Computed values

Compound; Case; Theory; Remark; ³³S hfcc a_iso [MHz]; ³³S anisotropic hf interaction constant b (A_parallel = a_iso + 2b) [MHz]
baddeleyite-type hafnium dioxide; complex formed by sulfur on the oxygen site and magnesium on the hafnium site, charge +1, spin 1/2, on the O site with 3 Hf at a mean 2.08 Å, about C1 symmetry, nucleus: S with 1 O at 1.61 Å, 1 Mg at 2.43 Å and 2 Hf at 2.70 to 2.95 Å, part of the defect and with the most spin; r2SCAN on HSE06 geometries; "this charge is never the stable one; the isotropic part lacks core polarization"; 122; 63.5